When Ag2PbHgBr6 (R3) is calculated with r²SCAN+rVV10, the nearest-neighbour bond length d(Hg–Br) is 2.76 Å, the nearest-neighbour bond length d(Ag–Br) is 2.80 Å and the nearest-neighbour bond length d(Pb–Br) is 2.96 Å. When Ag$_5$LaRa$_2$S$_6$ (C2/m) is calculated with r²SCAN+rVV10, the energy above hull (E$_{hull}$) is 0.0 meV atom⁻¹, the cohesion energy is 4.22 eV atom⁻¹, the ρ$_{calc}$ is 6.50 g/cm3 and the formation energy E$_f$ calculated with spin–orbit coupling (SOC) is -1.231 eV atom⁻¹. When TcLi$_2$F$_7$ (C2/c) is calculated with r2SCAN, the formation energy from the elements is -2.66 eV atom⁻¹. We ran r2SCAN on PbBa$_2$O$_3$ (P-1) and found that its average volume per atom is 22.4 Å^3/atom. We ran r2SCAN on Sb$_3$O$_4$F (P2/c) and found that its average volume per atom is 16.5 Å^3/atom. When PuBa$_2$Rb$_3$O$_6$ (C2/m) is calculated with r²SCAN shifted to the HSE06 gap, the long-wavelength index of refraction is 1.83, the ε$_∞$ is 3.34, the index of refraction n for 589 nm light is 1.86, the static electronic birefringence is 0.050, the refractive-index anisotropy at 589 nm is 0.055 and the Abbe number (ν$_d$) is 34. We ran r2SCAN on Rh$_5$MnB$_2$ (Immm) and found that its B$_0$ is 221 GPa. When Au$_4$Sc$_3$Si$_2$ (C2/m) is calculated with r2SCAN, the formation energy from the elements is -0.75 eV atom⁻¹. When CuIr$_2$La$_2$ (C2/c) is calculated with r2SCAN, the interband imaginary permittivity ε″ at 0.5 eV is 40, the interband imaginary permittivity ε″ at 0.75 eV is 36, the interband imaginary permittivity ε″ at 1 eV is 29, the interband imaginary permittivity ε″ at 1.25 eV is 27, the interband imaginary permittivity ε″ at 1.5 eV is 27 and the interband imaginary permittivity ε″ at 2 eV is 22. We ran r2SCAN on Sn$_4$Cu$_2$La$_3$ (C2/m) and found that its formation energy from the elements is -0.69 eV atom⁻¹. We ran r2SCAN on Al$_5$Ag$_3$Ca$_2$ (P-4m2) and found that its number of 4d electrons per silver atom in filled states is 9.8, its Ag 4d-band center vs. E$_F$ (occupied states) is -5.27 eV, its number of 3p electrons per aluminum atom in filled states is 2.5 and its Al 3p-band center vs. E$_F$ (occupied states) is -3.01 eV. When RhLi$_2$H$_4$ (I4/mmm) is calculated with r2SCAN, the Rh 4d projected DOS at the Fermi level (states/eV per Rh atom) is 0.22 and the H 1s projected DOS at the Fermi level (states/eV per H atom) is 0.029. When C$_9$H$_7$FeO$_4$ (P-1) is calculated with r²SCAN+rVV10, the elastic constant C$_{11}$ is 32.0 GPa, the elastic constant C$_{12}$ is 12.4 GPa, the elastic constant C$_{13}$ is 6.5 GPa, the elastic constant C$_{22}$ is 27.6 GPa, the elastic constant C$_{23}$ is 8.8 GPa and the elastic constant C$_{33}$ is 33.3 GPa. When MoV$_3$O$_6$ (R3) is calculated with r²SCAN+U, the elastic constant C$_{11}$ is 317 GPa, the elastic constant C$_{12}$ is 156 GPa, the elastic constant C$_{13}$ is 169 GPa, the elastic constant C$_{33}$ is 322 GPa, the elastic constant C$_{44}$ is 44.7 GPa and the elastic constant C$_{14}$ is -0.8 GPa. We ran r2SCAN on Cu$_3$As (Pmmn) and found that its bare conduction-electron plasma energy E$_p$ is 3.64 eV, its smallest principal Drude plasma energy ħω_p is 3.23 eV, its energy of the lowest plasmon mode is 17.12 eV, its localised surface plasmon Q factor (−ε$_1$/ε$_2$) for 633 nm light is 0.02, its percentage of solar radiation absorbed by an opaque slab is 39 % and its VLT (10 nm film) is 15 %. We ran r2SCAN on ZnZrGe$_2$ (P4/nmm) and found that its nearest-neighbour bond length d(Zn–Ge) is 2.62 Å, its NN Ge–Ge separation is 2.70 Å and its nearest-neighbour bond length d(Zr–Ge) is 2.80 Å. When UCaK$_2$Se$_4$ (P2/m) is calculated with r²SCAN+rVV10, the calculated energy band gap is 0.51 eV. We ran r2SCAN on AcAuGe (P63/mmc) and found that its formation energy from the elements is -0.95 eV atom⁻¹. We ran r²SCAN+rVV10 shifted to the HSE06 gap on ScAgKCl$_6$ (C2) and found that its principal refractive index at 589 nm (38° from a) is 1.63, its n (λ = 589 nm, E at 42° to c) is 2.03 and its refractive index n$_b$ at 589 nm is 2.26. When C4H12N6O4S2 (C2/c) is calculated with r²SCAN+rVV10, the V$_{zz}$ at the S nucleus is 16.7 ×10²¹ V/m², the quadrupole asymmetry parameter for sulfur is 0.94, the absolute value of eQV_zz/h at the sulfur nucleus is 28.1 MHz and the highest pure quadrupole resonance frequency of sulfur is 16.0 MHz. When BaMg4Ag2 (P42/mnm) is calculated with r2SCAN, the average QTAIM atomic volume of Ba is 29.3 Å³, the average QTAIM atomic volume of Mg is 12.3 Å³ and the average QTAIM atomic volume of Ag is 48.0 Å³. We ran r²SCAN+rVV10 on Sn$_2$In$_2$Se$_5$ (C2/m) and found that its elastic constant C$_{46}$ is -0.5 GPa. We ran r2SCAN on Ti$_3$AsN (Cmcm) and found that its number of 2p electrons per nitrogen atom in filled states is 4.2 and its N 2p-band center vs. E$_F$ (occupied states) is -5.38 eV. When Tb4PdGa12 intermetallic (Im-3m) is calculated with r2SCAN, the mean atoms-in-molecules (AIM) charge on Tb is 1.41 e, the mean atoms-in-molecules (AIM) charge on Pd is -0.84 e and the mean atoms-in-molecules (AIM) charge on Ga is -0.40 e. We ran r²SCAN+rVV10 shifted to the HSE06 gap on C$_{18}$H$_{18}$N$_4$O$_6$ (P1) and found that its calculated onset energy in excess of the band gap E$_g$ is 0.47 eV, its direct absorption edge (α = 10 μm⁻¹) is 3.16 eV, its α$_{dir}$(589 nm) is 0.00 per μm and its η$_{max}$ of an ideal 0.5 μm thick solar cell (direct transitions only) is 6.2 %. When Ca$_2$BaSe$_3$ (P-3m1) is calculated with r²SCAN+rVV10, the valence-band separation E$_{v1}$ − E$_{v2}$ is 0.03 eV. We ran r2SCAN on Ru$_4$SrGe$_6$ (I-42m) and found that its formation energy from the elements is -0.31 eV atom⁻¹. We ran r2SCAN on Co$_2$TiSc$_3$ (Cmcm) and found that its worst-axis resistivity scaling figure of merit ρ$_0$ × λ is 23.6 ×10⁻¹⁶ Ω m² and its degree of transport spin polarisation is -25 %. We ran r2SCAN on InBa$_2$Ge$_2$ (P4/mbm) and found that its NN Ge–Ge separation is 2.54 Å, its nearest-neighbour bond length d(In–Ge) is 3.11 Å and its nearest-neighbour bond length d(Ba–Ge) is 3.44 Å. We ran r²SCAN+rVV10 on Bi$_2$NiLa (P4/nmm) and found that its real permittivity ε′ at 633 nm is 2.0 and its imaginary part of the dielectric constant at a wavelength of 633 nm is 14. When Tl$_3$LiK$_2$Cl$_6$ (C2/m) is calculated with r²SCAN + spin-orbit coupling, the valence-band spin splitting is 0.00 meV, the k-linear spin-splitting coefficient of the valence band is 0.00 eV Å, the conduction-band spin splitting is 0.00 meV and the k-linear conduction-band spin-splitting coefficient is 0.00 eV Å. When VZnRbCl$_6$ (C2) is calculated with r²SCAN+U+rVV10, the splitting between the top valence band and the next same-spin band is 0.04 eV.